At the LDA level, a (111) slab of cubic dinickel silicide in Fm-3m (film thickness 6.1 Å) shows a calculated band-gap energy of 0.00 eV. As measured, bulk Ni2Si (Pnma) has a band gap of 0 eV (metallic, no gap).
At the HSE level, the (11-20) surface of Mg5Zn in P-6m2 (9.4 Å film) shows a work function of 3.49 eV.
According to r²SCAN, In incorporated on the Ge sublattice in orthorhombic Sc4GeTe3 in Cmmm (1 of 4 replaced) has an electronic DOS in a window of about ±0.4 eV centered on the Fermi energy of 0.472 states/eV per atom.
At the r2SCAN-L level, a (110) slab of orthorhombic GaIn2As3 in C222_1 (film thickness 5.7 Å) shows an IP of 4.45 eV.
At the HISS level, tetragonal GaNi2Sc3 in P4/mmm shows a calculated band-gap energy of 0.00 eV.
At the rev-vdW-DF2 level, the (11-20) surface of CaHgBr2 in R-3m (14.5 Å film) (remark: doubtful: it includes the strain energy of another functional's geometry) shows a surface energy σ of 0.35 J/m^2.
According to GGA-PBEsol, NaLiCa2In2F12 in P3 has a formation energy from the elements of -3.06 eV per atom.
According to r²SCAN, Zr2TiSn in P4/mmm has an a-axis length of 4.331 angstrom and a cell parameter along the c axis of 4.446 angstrom.
At the r²SCAN level, a (10-10) slab of hexagonal FeMnSi in P-62m (film thickness 16.4 Å) shows a calculated band-gap energy of 0.00 eV.
At the HSE level, a (110) thin film of Bi4CuAu5 (about 12 Å thick, with arsenic in place of the outermost bismuth) shows an electronic DOS in a window of about ±0.2 eV centered on the Fermi energy of 0.416 states/eV per atom.
At the SevenNet-0 (machine-learned potential) level, hexagonal GaAl3Pd2Sc3 in P-6 shows an atomic volume of 18.0 Å³ per atom.
At the HSE level, a neutral Mn vacancy in trigonal MnMg3N3 in P3 (42-atom host supercell) shows a calculated ε(lowest unoccupied) − ε(highest occupied) of 0.911 eV, a net spin magnetisation per cell of 1 μ_B and a largest local spin magnetic moment μ_spin of 2.048 μ_B.
According to LAK, a (100) slab of tetragonal Al2InP2Sb in I-4m2 (film thickness 4.1 Å) has an IP of 5.12 eV.
At the optB88-vdW level, a neutral Bi-on-Se antisite (next to 6 Sb) in trigonal BiSb5Se3Te6 in P3m1 (45-atom host supercell) shows a calculated ε(lowest unoccupied) − ε(highest occupied) of 0.000 eV.
According to rVV10, monoclinic Ge2PtSe2Te2 in C2/m has a bulk modulus K of 36 GPa.
According to GGA-PBEsol, a (100) slab of orthorhombic Al2CuPtRu2 in Cmmm (film thickness 8.3 Å) has a surface energy σ of 2.37 J/m^2.
According to r²SCAN, orthorhombic SnBaS3 in Pnma has a calculated minimum direct energy gap of 1.399 eV.
At the PBEsol+SOC level, hexagonal Pd2GdSi3 in P6/mmm shows a magnetization M of 1.13 Bohr magnetons per atom.
At the GGA-PBEsol level, the (101) surface of MnAu4Ag in P4/mmm (9.4 Å film) (remark: not the ground state) shows a work function of 4.86 eV.
At the HSE level, the (010) surface of SnGe4Si in Cm (4.1 Å film, hydrogen-capped) shows a calculated minimum direct energy gap of 2.637 eV and a surface energy referenced to the bulk and molecular H2 of 0.254 J/m^2.
At the GGA-PBEsol level, a neutral Ge-on-Ga antisite (5-fold site) in orthorhombic Ga3Zn4Ba2Ge in C222 (30-atom simulation cell, with respect to the elemental phases) shows a defect formation enthalpy ΔHf of -0.38 eV.
According to GGA-PBEsol, orthorhombic InRhMg2 in Cmcm has a formation energy from the elements of -0.34 eV per atom.
According to r2SCAN+D3(BJ), monoclinic Ga4Se3S in Cm has an atomic volume of 23.7 Å³ per atom.
At the BLYP level, Nb substituting for Si in 3C-SiC in F-43m (1 in 27) (remark: doubtful) shows a net spin magnetisation per cell of 0.408 μ_B and a largest local spin magnetic moment μ_spin of 0.094 μ_B.